crystal & symmetry & case & theory & remark & result \\
\hline
4H-SiC & - & substitutional selenium impurity at the carbon site (Se_C), 4H, hex. C lattice site, uncharged, 1E+20 defects/cc & r2SCAN + T-matrix and Boltzmann transport & this method missed its lab check & average defect scattering rate of 2 THz phonons from mass contrast alone 0.47 ns⁻¹; average defect scattering rate of 3 THz phonons from mass contrast alone 3.1 ns⁻¹; average defect scattering rate of 4 THz phonons from mass contrast alone 15 ns⁻¹; average defect scattering rate of 6 THz phonons from mass contrast alone 250 ns⁻¹; average defect scattering rate of 8 THz phonons from mass contrast alone 110 ns⁻¹; average defect scattering rate of 12 THz phonons from mass contrast alone 65 ns⁻¹ \\
Al(111) surface carrying 7.3 adsorbed oxygen atoms per nm², with no termination before adsorption & - & reaction H2O(g) → O(surface) + H2(g), lateral cell area of 0.83 nm² & RPBE//r2SCAN+rVV10 & r2SCAN+rVV10 missed its lab check & mean ΔE_rxn from zero up to this coverage -1.75 eV \\
gas-phase ligand exchange Ir(acac)(CO)2 + SiH(CH3)3 → IrH(CO)2 + Si(CH3)3(OC(CH3)(CHC(CH3)(O))) & - & acac: acetylacetonate & PW6B95-D3(BJ)//ωB97X-D3(BJ) & not checked against measurements & TS enthalpy at 298 K relative to separated reactants (singlet pathway, step 2 of 2) 101.7 kJ mol⁻¹ \\
OH-terminated amorphous SiO2 (4.1 OH nm⁻²) & - & reaction O-H* + Ru(tmm)(CO)3 → O-Ru(CO)3(tmm·H)* (Ru(tmm)(CO)3 = tricarbonyl(trimethylenemethane)ruthenium) at a full inhibitor layer of 2,2,6,6-tetramethyl-3,5-heptanedione (enol) (bound by Hthd + OH* → C11H19O2* + H2O; 1.4 per nm²), less one molecule per cell,, lateral cell area: 1.45 nm² & r2SCAN+rVV10 & one patch of a glass that a learned potential made; the slab has a lower form & H–C distance of the forming or breaking bond in the activated complex 1.24 angstrom; Ru–O distance of the forming or breaking bond in the activated complex 3.12 angstrom; O–H distance of the forming or breaking bond in the activated complex 1.54 angstrom; Ru–C distance of the forming or breaking bond in the activated complex 2.46 angstrom \\
clean W(110) & - & reaction [CH3S]* + HfCl4 → Cl* + [CH3S]HfCl3 at a full inhibitor layer of methanethiol (bound by MeSH → CH3S* + ½ H2; 8.1 per nm²), less one molecule per cell,, lateral cell area: 1.48 nm² & r2SCAN+rVV10 & the reference layer relaxed to a lower form & Bader charge on the reacting W atom in the transition state 0.35 e; Bader charge on the reacting S atom in the transition state -0.52 e; Bader charge on the reacting Hf atom in the transition state 2.39 e; Bader charge on the reacting Cl atom in the transition state -0.66 e \\
gaseous WF3(OH) & - & name: trifluoro(hydroxo)tungsten & ωB97M-V without VV10//ωB97X-D3(BJ) & - & molecular dipole moment 3.26 D \\
bare Mo(110) & - & reaction C2H5S* → C2H5* + S* at a full inhibitor layer of diethyl sulfide (bound by Et2S → C2H5S* + C2H5*; 2.6 per nm²), 1.54 nm² cell & r2SCAN+rVV10 & other bonds change too; the reference surface relaxed to a lower form & Bader charge on the reacting Mo atom in the transition state 0.29 e; Bader charge on the reacting C atom in the transition state -0.20 e; Bader charge on the reacting S atom in the transition state -0.77 e \\
H-terminated Si(100)-(2×1) (one H per dimer atom) & - & Cl atom (bonded to Si of the surface) of reacted ClF3 (split into Cl (on Si) and 3 × F (on Si)), 0.85 nm⁻² coverage & PBEsol ΔSCF on r2SCAN+rVV10 geometries & not checked against measurements; other products may be lower & Cl 2p3/2 chemical shift referenced to the chlorine atom bonded to 3 F in the free ClF3 molecule -8.79 eV \\
O-vacancy defect in a-In-Ga-Zn-O of metal composition In:Ga:Zn = 1:4:1 (atomic) & - & 174-atom model no. 5 & r²SCAN & a learned potential made the glass; not checked against measurements & effective long-range hopping barrier with the deepest site as energy zero, charge +2 1.30 eV \\
monolayer SnTe in the SnS structure & - & ε_biaxial = -1%, nonpolar geometry using the polar state's lattice vectors & r²SCAN & not checked against measurements & ΔE vs. the polar structure 22.53 meV per 4-atom cell \\
Ag & Fm-3m & H migration by the interstitial mechanism, path: the lowest for long-range travel & r²SCAN & - & migration barrier Em 0.16 eV \\
gas-phase reaction Nb(NMe2)5 + SiH4 → NbH(NMe2)4 + SiH3(NMe2) & - & - & CCSD(T)//PBE0-D3(BJ) & not checked against measurements & molar enthalpy of reaction, Δ_rH_m, at 298 K 26.7 kJ mol⁻¹ \\